Relaxed structures from a DFT study of Mn on In's site at the In core of the perfect 60° dislocation in InP (F-43m)

They can include metastable forms and reference structures, such as a clean host or a free molecule. Learned potentials proposed many of the starting structures, and made any amorphous part.

The defect in the dipole's cell (In287MnP288, charge +2, net moment 6 μB), relaxed in r2SCAN:
576
Lattice="19.6787 -20.5315 -0.9592 23.5939 20.5315 0.4259 0 0 16.707" pbc="T T T"
P 25.786 -0.424 -0.314
In 19.059 -2.97 -0.056
P 16.711 -3.875 0.047
P 23.948 -3.819 -0.049
In 26.364 -2.954 -0.041
P 21.718 -7.241 0.128
In 24.125 -6.387 0.099
P 31.577 -3.555 0.107
P 21.514 -17.53 0.199
In 23.965 -16.65 0.192
P 24.134 -14.085 0.219
In 26.577 -13.25 0.231
P 26.642 -10.665 0.198
In 21.778 -9.805 0.201
In 29.074 -9.788 0.231
P 29.09 -7.177 0.15
In 16.905 -6.422 0.207
In 31.517 -6.211 0.204
P 11.439 -0.668 0.193
In 16.801 -16.683 0.261
P 16.948 -14.13 0.327
In 19.339 -13.235 0.257
P 19.379 -10.676 0.259
In 14.612 -9.877 0.386
P 14.554 -7.344 0.398
In 12.058 -3.119 0.441
In 34.204 -2.886 0.412
P 12.228 -10.734 0.524
In 9.814 -6.642 0.634
P 42.149 -0.465 0.568
In 37.466 0.435 0.604
P 34.994 -0.409 0.68
P 7.402 -7.351 0.752
P 9.799 -4.146 0.8
P 37.995 2.956 0.761
In 5.344 -2.938 0.923
In 33.373 4.038 0.864
In 35.824 7.278 0.87
P 30.987 3.119 0.962
P 33.402 6.544 0.973
P 6.054 -0.453 1.127
In 8.574 0.396 1.149
In 1.325 0.469 1.08
In 28.665 7.312 1.125
In 31.004 10.658 1.089
P 9.219 2.901 1.194
P 28.613 9.845 1.192
In 11.796 3.633 1.312
P 11.774 6.269 1.278
P 26.299 6.433 1.322
In 14.191 7.227 1.34
P 14.207 9.837 1.272
P 21.483 9.817 1.35
In 16.645 10.681 1.336
In 23.88 10.695 1.31
P 16.724 13.262 1.333
P 23.944 13.252 1.343
In 26.337 14.145 1.291
In 26.445 3.894 1.404
P 19.117 6.397 1.401
In 21.522 7.257 1.385
In 19.17 14.097 1.368
P 19.4 16.659 1.43
P 26.538 16.698 1.385
In 21.856 17.549 1.427
P 14.923 -0.539 1.542
P 16.867 2.967 1.473
P 24.111 2.962 1.498
In 19.281 3.836 1.498
P 22.162 -0.457 1.746
In 17.277 0.421 1.66
In 24.529 0.433 1.741
P 29.312 -0.42 1.756
In 22.669 -2.983 2.016
In 31.417 0.86 2.045
P 20.282 -3.843 2.052
P 27.68 -3.794 2.084
In 15.508 -3.007 2.12
In 30.124 -2.89 2.139
P 25.373 -7.237 2.199
In 20.489 -6.397 2.21
In 27.795 -6.372 2.22
P 17.932 -17.571 2.339
In 20.348 -16.657 2.293
P 20.518 -14.098 2.338
In 22.933 -13.226 2.308
P 22.988 -10.661 2.29
P 30.275 -10.714 2.332
In 18.183 -9.821 2.349
In 25.409 -9.812 2.277
P 18.107 -7.269 2.296
P 32.728 -7.153 2.316
In 15.792 -13.249 2.421
P 15.805 -10.71 2.46
In 13.359 -6.516 2.494
In 35.202 -6.383 2.459
P 13.234 -3.991 2.493
P 35.392 -3.806 2.506
In 11.037 -9.933 2.629
In 37.909 -2.989 2.563
P 11.009 -7.42 2.702
P 38.569 -0.484 2.685
In 41.021 0.43 2.663
In 34.051 0.68 2.812
In 36.906 3.919 2.843
In 6.276 -6.46 2.858
In 8.766 -3.19 2.915
P 36.995 6.443 2.944
P 6.37 -3.919 2.985
P 34.499 3.175 2.955
In 29.904 4.015 3.131
In 32.242 7.351 3.088
P 2.44 -0.428 3.172
In 4.892 0.476 3.188
P 5.472 2.999 3.239
P 29.856 6.526 3.22
P 32.208 9.867 3.162
P 9.553 -0.748 3.28
In 7.976 3.809 3.269
P 8.101 6.388 3.285
In 10.562 7.203 3.348
In 27.444 10.705 3.294
In 13.002 10.757 3.344
P 13.144 2.86 3.427
P 15.453 6.382 3.445
In 25.108 7.287 3.411
P 17.86 9.816 3.43
P 25.06 9.834 3.393
In 20.281 10.671 3.439
P 27.476 13.248 3.361
In 22.772 14.114 3.438
In 13.594 0.302 3.526
P 27.633 3.004 3.491
In 15.57 3.804 3.529
P 22.731 6.399 3.478
In 17.88 7.244 3.48
P 20.358 13.235 3.454
P 22.999 16.671 3.51
In 25.414 17.589 3.479
P 20.523 2.972 3.607
In 22.905 3.849 3.577
P 18.544 -0.451 3.786
In 20.924 0.432 3.803
In 28.067 0.494 3.801
P 25.749 -0.474 3.863
P 23.93 -3.847 4.129
In 19.059 -2.97 4.123
In 26.344 -2.99 4.138
P 16.71 -3.87 4.229
P 21.708 -7.253 4.305
P 29.088 -7.183 4.326
In 24.115 -6.407 4.277
P 31.576 -3.564 4.285
P 21.51 -17.53 4.377
In 16.785 -16.685 4.427
In 23.96 -16.649 4.367
P 24.131 -14.085 4.397
In 19.333 -13.24 4.43
In 26.574 -13.249 4.407
P 19.372 -10.682 4.433
P 26.639 -10.665 4.374
In 21.772 -9.815 4.377
In 29.073 -9.793 4.405
In 16.907 -6.417 4.386
In 31.516 -6.218 4.381
P 11.441 -0.694 4.402
P 16.941 -14.132 4.5
In 14.622 -9.875 4.56
P 14.56 -7.343 4.562
In 12.072 -3.148 4.601
In 34.205 -2.888 4.586
P 12.239 -10.723 4.7
In 9.816 -6.65 4.808
P 42.142 -0.465 4.75
In 37.475 0.436 4.782
P 7.401 -7.349 4.928
P 35.003 -0.411 4.861
P 37.973 2.961 4.919
P 9.803 -4.154 4.967
In 5.331 -2.942 5.077
In 33.432 4.059 5.096
In 35.848 7.291 5.053
P 31.078 3.169 5.229
P 33.431 6.564 5.163
P 6.003 -0.446 5.286
In 8.491 0.407 5.275
In 1.315 0.47 5.267
In 28.661 7.328 5.33
In 31.009 10.662 5.267
P 9.201 2.895 5.367
P 14.205 9.835 5.448
P 28.614 9.856 5.371
In 11.781 3.632 5.47
P 11.77 6.266 5.453
P 26.306 6.42 5.491
In 14.189 7.225 5.513
P 21.482 9.815 5.527
In 16.645 10.679 5.513
In 23.879 10.694 5.487
P 16.723 13.261 5.51
P 23.942 13.251 5.518
In 19.169 14.096 5.546
In 26.335 14.141 5.458
In 26.447 3.878 5.573
P 19.116 6.395 5.578
In 21.521 7.256 5.564
P 19.399 16.659 5.608
P 26.528 16.695 5.554
In 21.854 17.549 5.608
P 14.922 -0.532 5.729
P 16.865 2.966 5.65
P 24.106 2.958 5.678
In 19.28 3.835 5.678
In 17.285 0.42 5.834
P 22.156 -0.463 5.926
P 29.313 -0.422 5.922
In 24.524 0.427 5.918
P 20.28 -3.847 6.231
In 22.666 -2.989 6.194
In 31.422 0.851 6.198
P 27.677 -3.803 6.261
In 15.514 -2.999 6.304
In 30.119 -2.894 6.312
P 25.371 -7.243 6.377
In 20.488 -6.4 6.389
In 27.794 -6.378 6.397
P 17.923 -17.568 6.508
In 20.34 -16.656 6.468
P 20.514 -14.098 6.514
In 22.929 -13.227 6.485
P 22.985 -10.663 6.467
P 30.274 -10.715 6.508
In 18.186 -9.822 6.527
In 25.407 -9.815 6.455
P 18.106 -7.27 6.474
P 32.728 -7.155 6.494
In 15.802 -13.246 6.602
P 15.808 -10.707 6.639
In 35.201 -6.383 6.635
In 13.37 -6.542 6.663
P 13.248 -4.017 6.656
P 35.391 -3.805 6.682
In 37.908 -2.989 6.741
In 11.043 -9.934 6.806
In 41.018 0.433 6.845
P 11.012 -7.422 6.878
P 38.569 -0.482 6.865
In 6.265 -6.471 7.031
In 34.05 0.678 6.993
In 36.941 3.917 7.034
In 8.727 -3.239 7.066
P 37.008 6.444 7.126
P 6.332 -3.929 7.151
P 34.548 3.162 7.162
In 29.918 4.036 7.348
In 32.253 7.361 7.27
P 32.212 9.875 7.342
P 9.431 -0.759 7.402
P 2.444 -0.429 7.356
In 4.895 0.48 7.374
P 5.468 3.001 7.418
In 7.971 3.811 7.442
P 29.864 6.545 7.413
P 8.098 6.388 7.463
In 10.559 7.204 7.522
In 27.438 10.709 7.471
In 13.002 10.756 7.521
P 27.464 13.25 7.536
P 13.144 2.917 7.614
P 15.457 6.396 7.623
In 25.114 7.278 7.584
P 17.862 9.82 7.608
P 25.06 9.827 7.567
In 20.284 10.673 7.617
P 20.36 13.237 7.631
In 22.775 14.116 7.615
In 13.68 0.417 7.721
P 27.648 3.008 7.662
In 15.596 3.826 7.712
P 22.735 6.395 7.654
In 17.888 7.25 7.658
P 23.003 16.673 7.689
In 25.42 17.586 7.657
P 20.525 2.97 7.787
In 22.909 3.843 7.759
P 18.542 -0.453 7.965
P 25.758 -0.472 8.036
In 20.924 0.429 7.983
In 28.077 0.498 7.975
P 11.462 -0.842 8.092
P 23.933 -3.846 8.306
In 19.063 -2.971 8.302
In 26.346 -2.988 8.314
P 16.713 -3.871 8.407
In 23.957 -16.646 8.548
P 21.71 -7.254 8.483
P 29.088 -7.184 8.504
In 24.117 -6.407 8.454
P 31.574 -3.564 8.46
P 21.506 -17.528 8.553
In 16.802 -16.683 8.612
P 24.13 -14.084 8.574
In 19.338 -13.239 8.61
In 26.573 -13.249 8.587
P 19.375 -10.682 8.612
P 26.639 -10.666 8.552
In 21.774 -9.815 8.555
In 29.072 -9.793 8.583
In 16.91 -6.421 8.564
In 31.516 -6.217 8.559
P 16.946 -14.129 8.681
In 14.626 -9.875 8.741
P 14.56 -7.342 8.746
In 12.041 -3.247 8.758
In 34.204 -2.889 8.763
P 12.243 -10.721 8.879
P 42.143 -0.462 8.93
In 9.81 -6.668 8.984
P 35.005 -0.415 9.039
In 37.475 0.435 8.962
P 7.394 -7.35 9.104
P 9.758 -4.167 9.137
P 37.998 2.957 9.108
In 35.854 7.292 9.232
In 5.343 -2.944 9.262
In 33.447 4.059 9.278
P 33.439 6.566 9.342
P 31.09 3.186 9.437
In 31.006 10.662 9.447
P 6.042 -0.444 9.463
In 8.523 0.429 9.48
In 1.317 0.47 9.45
P 9.213 2.91 9.543
In 28.659 7.343 9.516
P 28.609 9.868 9.549
P 11.77 6.285 9.635
P 14.206 9.841 9.627
In 26.337 14.143 9.64
In 11.79 3.664 9.675
P 26.311 6.42 9.668
In 14.195 7.234 9.695
In 21.528 7.254 9.741
P 21.485 9.815 9.704
In 16.646 10.684 9.69
In 23.882 10.694 9.662
P 16.724 13.265 9.687
P 23.944 13.251 9.695
In 19.171 14.1 9.722
P 26.536 16.699 9.734
P 16.877 2.97 9.833
In 26.469 3.879 9.755
P 19.121 6.395 9.757
P 19.401 16.662 9.785
In 21.857 17.551 9.786
P 14.894 -0.523 9.905
P 24.125 2.961 9.859
In 19.299 3.835 9.864
In 17.279 0.42 10.008
P 22.167 -0.46 10.101
P 29.316 -0.415 10.102
In 24.536 0.429 10.093
P 20.285 -3.846 10.408
P 27.68 -3.799 10.438
In 22.671 -2.986 10.37
In 31.424 0.858 10.38
In 15.508 -3.003 10.472
In 30.122 -2.887 10.488
In 20.347 -16.655 10.65
P 22.988 -10.662 10.645
In 25.409 -9.813 10.634
P 25.373 -7.24 10.555
In 20.492 -6.399 10.566
In 27.795 -6.374 10.575
P 17.933 -17.569 10.692
P 20.518 -14.097 10.694
In 22.932 -13.226 10.665
P 30.273 -10.708 10.688
In 18.188 -9.824 10.705
P 18.11 -7.272 10.651
P 32.727 -7.15 10.673
In 15.802 -13.245 10.782
P 15.809 -10.705 10.821
In 13.367 -6.534 10.845
In 35.202 -6.381 10.813
P 13.234 -3.997 10.841
P 35.392 -3.805 10.86
In 37.908 -2.988 10.919
In 11.044 -9.93 10.983
P 38.566 -0.482 11.047
In 41.018 0.433 11.025
P 11.01 -7.416 11.058
In 6.268 -6.471 11.212
In 34.049 0.671 11.171
In 36.952 3.917 11.213
P 6.343 -3.927 11.335
In 8.741 -3.243 11.266
P 34.562 3.153 11.337
P 37.009 6.444 11.307
In 32.256 7.365 11.447
P 2.464 -0.427 11.53
P 32.214 9.88 11.52
P 9.526 -0.779 11.561
In 4.922 0.479 11.558
P 5.473 3.004 11.594
In 7.975 3.811 11.631
In 29.952 4.055 11.566
P 8.1 6.389 11.641
P 29.863 6.564 11.593
In 10.557 7.213 11.709
P 25.061 9.83 11.744
In 27.44 10.709 11.655
In 13.002 10.761 11.7
P 27.467 13.251 11.717
P 13.149 2.914 11.8
P 15.459 6.398 11.801
P 22.741 6.396 11.833
In 17.89 7.254 11.834
In 25.118 7.282 11.759
P 17.863 9.824 11.784
In 20.285 10.675 11.792
P 20.362 13.239 11.807
In 22.777 14.117 11.792
In 25.427 17.59 11.837
In 13.698 0.412 11.937
P 27.677 3.02 11.852
In 15.598 3.829 11.89
P 23.009 16.675 11.865
P 20.557 2.978 11.974
In 22.951 3.847 11.952
P 18.546 -0.447 12.136
P 25.769 -0.462 12.214
In 20.93 0.435 12.153
In 28.09 0.509 12.163
P 11.49 -0.827 12.405
P 23.938 -3.839 12.483
In 19.064 -2.967 12.474
In 26.351 -2.979 12.491
In 24.12 -6.4 12.631
P 16.714 -3.873 12.572
P 31.574 -3.554 12.638
P 21.513 -17.529 12.732
In 23.963 -16.648 12.728
P 26.641 -10.664 12.73
In 21.776 -9.811 12.732
P 21.713 -7.249 12.66
P 29.088 -7.177 12.682
In 16.91 -6.423 12.738
In 31.515 -6.209 12.738
In 16.805 -16.683 12.791
P 24.133 -14.084 12.753
In 19.339 -13.237 12.788
In 26.576 -13.248 12.767
P 19.377 -10.679 12.79
In 29.073 -9.787 12.763
P 16.948 -14.129 12.86
In 14.622 -9.867 12.919
P 14.555 -7.332 12.929
In 34.202 -2.887 12.94
In 12.049 -3.261 12.977
P 12.239 -10.718 13.057
P 42.151 -0.463 13.104
In 37.466 0.435 13.142
In 9.808 -6.666 13.168
P 34.995 -0.414 13.223
P 7.393 -7.35 13.286
P 9.759 -4.167 13.337
P 38.001 2.955 13.289
In 5.353 -2.941 13.45
In 33.467 4.057 13.444
In 35.851 7.297 13.409
P 33.436 6.565 13.519
P 6.084 -0.449 13.632
In 1.329 0.469 13.623
In 31.005 10.662 13.626
In 8.592 0.4 13.693
P 9.228 2.903 13.715
P 31.065 3.342 13.73
In 28.674 7.34 13.716
P 28.612 9.865 13.733
P 11.773 6.288 13.812
P 26.314 6.439 13.846
P 14.207 9.842 13.803
In 23.882 10.696 13.84
In 26.34 14.147 13.82
In 11.802 3.667 13.868
P 19.12 6.399 13.931
In 14.196 7.235 13.875
In 21.527 7.259 13.915
P 21.485 9.819 13.879
In 16.647 10.685 13.867
P 16.725 13.265 13.864
P 23.947 13.253 13.872
In 19.172 14.099 13.899
P 26.544 16.702 13.913
P 16.874 2.969 14.006
In 19.288 3.839 14.031
In 26.561 3.91 13.972
P 19.403 16.661 13.962
In 21.859 17.551 13.962
P 14.929 -0.533 14.077
P 24.196 2.983 14.059
In 17.293 0.424 14.188
P 22.174 -0.445 14.277
P 29.338 -0.369 14.294
In 24.545 0.443 14.269
In 22.674 -2.974 14.545
P 20.287 -3.837 14.582
P 27.693 -3.776 14.615
In 15.508 -3.021 14.642
In 31.388 1.005 14.61
P 25.379 -7.229 14.732
In 20.493 -6.392 14.741
In 30.133 -2.849 14.666
In 20.348 -16.653 14.826
In 22.934 -13.222 14.841
P 22.991 -10.657 14.822
In 25.412 -9.805 14.811
P 18.111 -7.267 14.827
P 32.728 -7.151 14.847
In 27.801 -6.357 14.753
P 17.933 -17.569 14.871
P 20.52 -14.095 14.87
P 30.275 -10.71 14.864
In 18.188 -9.819 14.882
In 15.802 -13.242 14.958
P 15.809 -10.702 14.995
In 13.356 -6.533 15.035
In 35.202 -6.381 14.99
P 13.236 -3.999 15.05
P 35.39 -3.805 15.036
In 37.907 -2.99 15.094
In 11.019 -9.955 15.161
P 11.001 -7.436 15.237
P 38.568 -0.484 15.22
In 41.018 0.433 15.197
In 34.016 0.675 15.341
In 6.273 -6.457 15.395
In 36.954 3.922 15.39
P 6.36 -3.915 15.522
In 8.754 -3.191 15.462
P 34.567 3.151 15.512
P 37.007 6.447 15.482
In 32.18 7.301 15.609
P 2.477 -0.429 15.7
In 4.946 0.467 15.733
Mn 29.961 4.012 15.738
P 32.187 9.83 15.693
P 9.535 -0.748 15.793
P 5.481 2.997 15.769
In 7.985 3.801 15.806
P 8.104 6.383 15.815
P 29.81 6.377 15.755
In 27.441 10.716 15.834
In 10.561 7.209 15.889
In 25.113 7.284 15.939
P 25.062 9.834 15.922
In 13.003 10.76 15.877
P 27.472 13.257 15.896
P 13.152 2.868 15.963
P 15.457 6.387 15.977
P 22.734 6.4 16.007
In 17.884 7.249 16.01
P 17.862 9.82 15.961
In 20.284 10.674 15.969
P 20.362 13.238 15.984
In 22.777 14.116 15.969
P 23.011 16.674 16.041
In 25.43 17.59 16.013
In 13.606 0.308 16.064
P 20.532 2.974 16.136
P 27.818 3.116 16.099
In 15.576 3.81 16.063
In 22.916 3.85 16.101
P 18.544 -0.449 16.319
In 20.925 0.433 16.331
In 28.109 0.561 16.345
